We ran r2SCAN meta-GGA on rhombohedral ordered MnGe0.25Si0.75 (R3) and found that its atomic volume is 12.2 Å³/atom.
When monoclinic Al20Fe18Ge (P2/m) is calculated with r2SCAN meta-GGA, the compression modulus is 109 GPa.
We ran r2SCAN meta-GGA on Ag3InHfO5 (P2/c) and found that its formation energy is -1.64 eV per atom.
We ran r2SCAN meta-GGA on hexagonal ScMg3N3 (P63/mmc) and found that its atomic volume is 12.1 Å³/atom.
When tetragonal NbLaS4 (I4/mcm) is calculated with r2SCAN+rVV10, the formation energy is -1.47 eV per atom.
When monoclinic SnIrZr2 (C2/m) is calculated with r2SCAN meta-GGA, the atomic volume is 21.2 Å³/atom.
We ran r2SCAN+U on monoclinic Cd4CuO5 (C2/m) (remark: the magnetic order is undecided) and found that its net magnetization is 0.10 Bohr magnetons per atom.
When Nb2OS2 (I4/mmm) is calculated with r2SCAN+rVV10, the compression modulus is 68 GPa.
When MgZrCu4 (F-43m) is calculated with r2SCAN meta-GGA, the modulus of elasticity in shear is 61 GPa and the Young's modulus (Y) is 159 GPa.
We ran r2SCAN meta-GGA on monoclinic AlSi (P2/c) and found that its atomic volume is 18.4 Å³/atom.
We ran r2SCAN meta-GGA on cubic SnTi3 (Pm-3n) and found that its largest atomic magnetic moment is 0.84 Bohr magnetons, its spontaneous magnetization is 0.56 T, its modulus of the electron spin polarization P(EF) is 2 % and its lowest energy among non-FM spin configurations, referenced to FM is 19 meV per magnetic atom.
We ran r2SCAN+rVV10 on hexagonal Pd3NdH4 (P63/mmc) and found that its atomic volume is 10.7 Å³/atom.
When C15 V2Ta is calculated with r2SCAN meta-GGA, the net magnetization is 0.00 Bohr magnetons per atom.
When rhombohedral Hg2Na2Te3 (R-3m) (temperature: 300, doping: 20) is calculated with r2SCAN meta-GGA, the n-type Fermi surface complexity factor Nv*K* at 10²⁰ cm⁻³ and 300 K is 0.8, the Nv*K* for holes (p = 10²⁰ cm⁻³, T = 300 K) is 2.1, the thermoelectric power factor (PF) anisotropy ratio, best/worst axis, with hole doping optimised for the best axis (T = 300 K) is 1.4 and the two-signed Seebeck coefficient S (T = 300 K) is 0.0 μV K⁻¹.
We ran r2SCAN+rVV10 on monoclinic In2CoCuSe5 (Pm) and found that its theoretical density is 5.74 g/cm^3, its cohesive energy per atom is 3.55 eV per atom and its DOS at EF is 0.374 per eV per atom.
When ilmenite-type VCuO3 (R-3) is calculated with r2SCAN+U, the atomic volume is 9.9 Å³/atom.
When monoclinic Ba5B29O4 (C2) is calculated with r2SCAN meta-GGA, the net magnetization is 0.00 Bohr magnetons per atom.
When monoclinic OsYO4 (P21/c) is calculated with r2SCAN meta-GGA, the largest atomic magnetic moment is 1.14 Bohr magnetons, the spontaneous magnetization is 0.00 T and the lowest energy among non-FM spin configurations, referenced to FM is -267 meV per magnetic atom.
When orthorhombic Zr2O (Pnnm) (spin polarization neglected) is calculated with r2SCAN meta-GGA, the formation energy is -1.96 eV per atom.
When hexagonal Rh9Zr2Sc5Y4B16 (P-6m2) is calculated with r2SCAN meta-GGA, the atomic volume is 12.7 Å³/atom.
We ran r2SCAN meta-GGA on a (010) slab of orthorhombic Mn2Ba2O5 (Ama2) and found that its surface energy per unit area is 0.94 J/m2.
When CoPdGe (Cmcm) (double counting: fixed, bands: r2scan, kelvin: 600) is calculated with r2SCAN+DMFT at 600 K with a fixed double counting, the minimum of the magnetic-ion character at the VBM and at the CBM (DMFT, 0 if gapless or if the gap is set by a wide band) is 0.00 %.
We ran the RPA on the bulk modulus (on r2SCAN's orbitals) on orthorhombic HfY3N4 (Cmmm) and found that its bulk modulus K calculated within the RPA is 196 GPa.
We ran r2SCAN+rVV10 on rhombohedral BiGa2SrAs (R-3m) and found that its formation energy is -0.55 eV per atom.